Formula & Space group & Case & Functional & Remark & EA [eV] & observed \\
\hline
OZn (100) surface & Pnma, no. 62 & 8.5 Å thick film & HSE06 hybrid DFT & - & 3.86 & OZn (P63mc): electron affinity = 4.5 eV \\
Mg2Cd2S3Se & Cm & (010) surface, 8.2 Å film & HSE06 hybrid DFT & - & 3.45 & - \\
PoSn (110) surface & F$\bar{4}$3m, no. 216 & 12.7 Å thick film & rVV10 & - & 4.47 & - \\
In3Ga3Se4Te2 & Cm & sheet, 2 layers & DFT-LDA & doubtful & 4.35 & - \\
AgCd$_2$GaS$_4$ (100) surface & I$\bar{4}$2m, no. 121 & 11.5 Å thick film & r2SCAN meta-GGA & - & 4.92 & - \\
16H polytype of CdI$_2$ & P6$_3$mc, no. 186 & two-dimensional crystal, 3 layers thick & HLE16 & - & 4.79 & - \\
Pb2SeO4F2 & C2/c & (110) surface, 8.7 Å film & DFT-LDA & - & 3.29 & - \\
ZnHfN2 & R-3m & (11-20) surface, 13.2 Å film & r2SCAN meta-GGA & - & 2.65 & - \\